Simulation summary

At the r2SCAN+D3(BJ)-ATM+SOC level, Ce2CuPtIn (Pmc21) (remark: doubtful: the average over energy may be far from the value at the Fermi level itself, and can even change the other way) shows a N(E) within ~0.4 eV of E$_F$ of 2.956 states/eV per atom.
At the PBEsol level, Nb$_2$Mo$_2$CN$_3$ (P2/m) shows a N(E) within ~0.4 eV of E$_F$ of 0.280 states/eV per atom.
At the r2SCAN level, neutral antisite zirconium on the hafnium sublattice (site 1 of 2) in hafnium zirconium carbide Hf$_4$Zr$_3$C$_7$ (R$\bar{3}$m) (simulation box of 42 atoms) shows a N(E) within ~0.4 eV of E$_F$ of 0.133 states/eV per atom.
At the PBEsol level, germanium on the boron site in SrInB$_2$O$_6$ (R$\bar{3}$) (1/8 substitution) shows a N(E) within ~0.4 eV of E$_F$ of 0.447 states/eV per atom.